First-principles data

Within derived from a search for surface states (r²SCAN), AsP3Si2Zn2 (C2, No. 5) (remark: may differ on a face or cut of like energy) is found to have a fraction of the bulk semilocal band gap retained at the surface of 61 %.
Within derived from a search for surface states (r²SCAN), O4SrTlV (P212121, No. 19) is found to have a fraction of the bulk semilocal band gap retained at the surface of 97 %.
Within derived from a search for surface states (r²SCAN), O20Sb12Sn (I23, No. 197) (remark: a learned potential puts a cut that couldn't be used 0.08 J/m² lower; the crystal distorts in a learned potential) is found to have a fraction of the bulk semilocal band gap retained at the surface of 96 %.
Ba3Bi2O8 (R-3m, No. 166) was studied in derived from a search for surface states (r²SCAN) (remark: may differ on a face or cut of like energy; the crystal distorts in a learned potential), where its fraction of the bulk semilocal band gap retained at the surface equals 79 %.
GeO8Sn6 (F-43m, No. 216) was studied in derived from a search for surface states (r²SCAN) (remark: a learned potential puts a cut that couldn't be used 0.30 J/m² lower), where its fraction of the bulk semilocal band gap retained at the surface equals 96 %.
AlAsCdSe (R3m, No. 160) was studied in derived from a search for surface states (r²SCAN), where its fraction of the bulk semilocal band gap retained at the surface equals 100 %.
Within derived from a search for surface states (r²SCAN), MgO6Pb2Te (Fm-3m, No. 225) (remark: may differ on a face or cut of like energy; the crystal distorts in a learned potential) is found to have a fraction of the bulk semilocal band gap retained at the surface of 98 %.
barium bromate (C2/c, No. 15) was studied in derived from a search for surface states (r²SCAN) (remark: may differ on a face or cut of like energy), where its fraction of the bulk semilocal band gap retained at the surface equals 98 %.
aluminum tantalate (C2/m, No. 12) was studied in derived from a search for surface states (r²SCAN) (remark: may differ on a face or cut of like energy), where its fraction of the bulk semilocal band gap retained at the surface equals 92 %.
Within derived from a search for surface states (r²SCAN), ε-silver vanadium oxide (C2/m, No. 12) is found to have a fraction of the bulk semilocal band gap retained at the surface of 63 %.
Within derived from a search for surface states (r²SCAN), chalcopyrite As2BeGe (remark: may differ on a face or cut of like energy) is found to have a fraction of the bulk semilocal band gap retained at the surface of 50 %.
CdO5Ti2 (Cmcm, No. 63) was studied in derived from a search for surface states (r²SCAN) (remark: may differ on a face or cut of like energy), where its fraction of the bulk semilocal band gap retained at the surface equals 90 %.
Ga2GeMgN4 (I-42m, No. 121) was studied in derived from a search for surface states (r²SCAN), where its fraction of the bulk semilocal band gap retained at the surface equals 80 %.
Bi3O7Ta (C2221, No. 20) was studied in derived from a search for surface states (r²SCAN) (remark: may differ on a face or cut of like energy; the crystal distorts in a learned potential), where its fraction of the bulk semilocal band gap retained at the surface equals 78 %.
Within derived from a search for surface states (r²SCAN), strontium selenite (P21/m, No. 11) (remark: may differ on a face or cut of like energy) is found to have a fraction of the bulk semilocal band gap retained at the surface of 99 %.
TiSnO4 (Cmmm) was studied in derived from a search for surface states (r²SCAN) (remark: the crystal distorts in a learned potential), where its fraction of the bulk semilocal band gap retained at the surface equals 98 %.